Q: What does r2SCAN meta-GGA give for PtIr₂Cu₃ (P6̄m2) (in the PtNi₂Cu₃ lattice) (remark: without LO-TO splitting)?
A: The top zone-centre optical mode is 304 cm⁻¹.

Q: What does HSE12s give for RbLiMg₃O₄ (Cm) (in the RbLiCd₃O₄ lattice)?
A: The calculated energy band gap is 4.34 eV.